Crystal & Space group & Case & Method & Remark & Result \\
\hline
AgCsO$_{2}$ & Cmcm & - & DFT-PBEsol & doubtful & hole mass (harmonic mean over directions) 3.067 m_e \\
AlAgIBr$_{3}$ & P1 & - & MS2 & doubtful & hole mass (harmonic mean over directions) 1.790 m_e \\
yttrium sulfide (Y$_{2}$S$_{3}$) & Fddd & (001) biaxial strain, ε = -1% & DFT-PBEsol & - & hole mass (harmonic mean over directions) 0.688 m_e; energy relative to the unstrained cell 1.915 meV/atom; mean in-plane stress, positive in tension -1.072 GPa \\
ordered RbTe$_{0.75}$Se$_{0.25}$ & Pm & (001) biaxial strain, ε = +1.5% & GLLB-SC & - & hole mass (harmonic mean over directions) 0.855 m_e \\
TlY$_{2}$RbSe$_{4}$ & P$\bar{6}$m2 & (11$\bar{2}$0) biaxial strain, ε = -1% & LAK & - & hole mass (harmonic mean over directions) 0.835 m_e \\
CuAg3Hg2Si2S8 & P1 & at 0.5 GPa & AM05 & - & hole mass (harmonic mean over directions) 0.746 m_e \\
ZnAl4Sb4Te & R3m & - & DFT-r2SCAN & - & hole mass (harmonic mean over directions) 0.236 m_e \\
HgCu$_{2}$SiSSe$_{3}$ & Cm & - & r2SCAN-L & doubtful: the gap is so narrow that the bands may be inverted & hole mass (harmonic mean over directions) 0.251 m_e \\
cesium hydride (CsH) & Pm$\bar{3}$m & (111) biaxial strain, ε = +3% & DFT (LDA) & - & hole mass (harmonic mean over directions) 0.366 m_e; energy relative to the unstrained cell 4.150 meV/atom; mean in-plane stress, positive in tension 0.979 GPa \\
AgAlSe2O8 & C2/m & at 2 GPa & TPSS & doubtful & hole mass (harmonic mean over directions) 5.165 m_e \\
Mo$_{2}$CaSrO$_{8}$ & I$\bar{4}$ & - & vdW-DF-C09 & - & hole mass (harmonic mean over directions) 2.314 m_e \\
GaLuO$_{3}$ & Imma & - & DFT-HSE06 & doubtful & hole mass (harmonic mean over directions) 1.147 m_e \\
Cr$_{2}$CdGeO$_{6}$ & R3 & in the CdCr$_{2}$SnO$_{6}$ lattice & DFT-HSE06 & doubtful & hole mass (harmonic mean over directions) 3.655 m_e \\
HgNiF$_{6}$ & R$\bar{3}$ & - & WC & doubtful & hole mass (harmonic mean over directions) 3.468 m_e \\
Bi$_{7}$SbSe$_{12}$ & Pm & - & r2SCAN+D3(BJ) & - & hole mass (harmonic mean over directions) 1.282 m_e \\
LuGaB2O6 & R-3 & +3% biaxial strain in the (0001) plane & DFT-PBEsol & - & hole mass (harmonic mean over directions) 2.073 m_e; mean in-plane stress, positive in tension 10.55 GPa \\
LaLi$_{2}$KBr$_{6}$ & R3 & - & DFT-r2SCAN & doubtful & hole mass (harmonic mean over directions) 2.394 m_e \\
SiCl2F3I & Cmce & at 2 GPa & DFT (LDA) & - & hole mass (harmonic mean over directions) 1.109 m_e \\
Cu$_{2}$C$_{2}$N$_{2}$SeS & Pm & - & HLE16 & - & hole mass (harmonic mean over directions) 0.832 m_e \\
Au$_{8}$SiGe$_{3}$S$_{12}$ & P1 & - & DFT-r2SCAN & - & hole mass (harmonic mean over directions) 1.143 m_e \\
C2H12Ga2N2 & P21/c & +0.75% shear strain between [001] and [010] & r2SCAN+rVV10 & doubtful & hole mass (harmonic mean over directions) 3.929 m_e \\
Si$_{2}$GeC$_{3}$ & Cm & - & DFT-r2SCAN & - & hole mass (harmonic mean over directions) 0.621 m_e \\
C$_{5}$H$_{12}$S$_{4}$ & I$\bar{4}$ & - & v2-sregTM & doubtful & hole mass (harmonic mean over directions) 3.304 m_e \\
SrBa$_{3}$Ge$_{2}$O$_{6}$ & P$\bar{3}$m1 & under biaxial strain of +2% in the (10$\bar{1}$0) plane, other dimensions fixed & rSCAN & - & hole mass (harmonic mean over directions) 0.999 m_e \\